DFT results

When monoclinic PbSe3 (P21/m) is calculated with r²SCAN+rVV10 and r²SCAN, the wavenumber of the most intense infrared band is 82 cm⁻¹, the integrated intensity of the strongest infrared absorption band is 414 km/mol, the ΣI_IR is 867 km/mol and the ωLO,max is 351 cm⁻¹.